Ti2AlN on ZnTe(001) was studied in DFT (r2SCAN), where its interface energy equals -0.37 J/m². monoclinic HfTe₃ (001) on cubic CdTe (110) was studied in r²SCAN+rVV10 (remark: this method failed a lab check: work of separation), where its work of separation equals 0.23 J/m². Within r²SCAN+rVV10 with HSE06 band edges, P-4m2 AlInP2(100) [zincblende (110)] on P-4m2 AlInAs2(112) [zincblende (110)], fit 3 (remark: not checked against measurements) is found to have a valence offset (film less substrate) of -0.55 eV and a conduction offset (film less substrate) of 0.24 eV. Within r²SCAN+rVV10, a cubic ZnS (110)/tetragonal CuAlSe₂ (110) junction (remark: this method missed its lab check) is found to have a conduction offset (film less substrate) of -0.09 eV. Within r²SCAN with hybrid band edges, GaN with an amorphous Sc₀.₈Si₀.₂O₀.₉₇N₀.₄₂ overlayer (remark: a learned potential made the glass; this method failed a lab check: barrier for electrons) is found to have an electron barrier of 1.516 eV. Within r²SCAN+rVV10, hexagonal La (0001) on tetragonal AlGaAs₂ (100) [zincblende (110)] is found to have a shortest distance across of 2.94 Å and an interface dipole of -1.13 eV. the 6H-SiC (0001)/Ti₂AlC interface was studied in DFT (r2SCAN), where its interface energy equals -0.99 J/m². Rh (001)/YF₃ (111) (β-YF3 structure) was studied in r²SCAN+rVV10 with HSE06 band edges, where its electron barrier equals 4.62 eV. a tetragonal AlGaAs₂ (100) [zincblende (110)]/tetragonal Si₃Ge (112) [diamond structure (110)] junction, coincidence cell 2 was studied in r²SCAN+rVV10 (remark: not checked against measurements), where its valence offset (film less substrate) equals -0.48 eV and its conduction offset (film less substrate) equals 0.44 eV. Within r²SCAN+rVV10, 6H SiC(0001)B on R-3m B6P(0001) is found to have a work of separation of 5.99 J/m², a shortest distance across of 1.59 Å and an interface dipole of -0.37 eV. NiAl(110) on MoB(112) (α-MoB structure) was studied in r²SCAN+rVV10, where its work of separation equals 3.49 J/m², its work of adhesion (at most twice the metal's surface energy) equals 3.49 J/m², its contact angle equals 41 degrees and its spacing equals 1.62 Å. Within DFT (r2SCAN), the Si (111)/PdSb₂ interface is found to have an interface energy of 0.65 J/m².